Calculated properties

crystal	symmetry	system	experiment	theory	enthalpy of formation [eV atom⁻¹]
Cs2PdAg2	R-3m	-	-	r2SCAN+rVV10	0.01
SrNiSi3	I4mm	-	-	r²SCAN	-0.45
MgRhSn₄	I4/mcm, #140	-	-	r2SCAN+rVV10	-0.24
MgCd₂Se₂S	Imm2, #44	-	-	r2SCAN+rVV10	-1.00
Sr₂Sc₂O₅	Cmce, #64	-	-	HSE	-3.11
Cu₂GaSe₃	Cc, #9	-	-	r2SCAN+rVV10	-0.45
GdFeO3-type TbVO₃	-	-	-	r2SCAN+rVV10	-3.39
λ-NdBO₃	-	-	-	r²SCAN	-3.29
Co₂Si(P₂O₇)₂	C2/c, #15	-	-	r2SCAN+U	-2.36
Ti₂NbPd	Fm-3m, #225	-	-	r2SCAN+rVV10	-0.25
CuMnVO₄	Cmcm, #63	-	-	r2SCAN+U+rVV10	-1.94
Cu₂BeGeS₄	I-42m, #121	-	-	r²SCAN	-0.59
InSb₂Se₃	C2/m, #12	-	-	r2SCAN+rVV10	-0.27
Ba2Zn3Ga5	P-4m2	-	-	r2SCAN+rVV10	-0.43
Sc5Ga2Te2	Cmce	-	-	r²SCAN	-0.99
Co₁₄Ni	P4₂/mnm, #136	spin polarization neglected	-	r²SCAN	0.66
ZnInAlTe4	I-4	-	-	HSE06+D3	-0.48
BaCN₂	R-3m, #166	-	BaCN2 (phase not stated): formation enthalpy -63.6 kcal/mol (298 K)	HSE	-0.83
Hf5ZnSb3	P63/mcm	-	-	r²SCAN	-0.57
Cd₅TeS₄	I-4, #82	-	-	r²SCAN	-0.75
CaHf₄N₆	Cmcm, #63	-	-	HSE	-1.70
NaCaAl(PO4)(OH)F2	P21/m	-	-	r²SCAN	-2.95
NaRh₂O₄	Pnma, #62	-	-	r²SCAN	-1.23
Tl₆PbI₈	R-3, #148	-	-	r2SCAN+rVV10	-0.70